DFT results

| compound | space group | functional | electron effective mass [m₀] |
|---|---|---|---|
| Cl5IRb6 | #189 | DFT-PBEsol | 0.40 |
| SeAsPO6F2 | P3 | DFT (LDA) | 1.12 |
| Ba3OSe4Si | #160 | DFT (r2SCAN) | 0.68 |
| Sr2ScTaO6 | P4/mmm | SOGGA | 0.56 |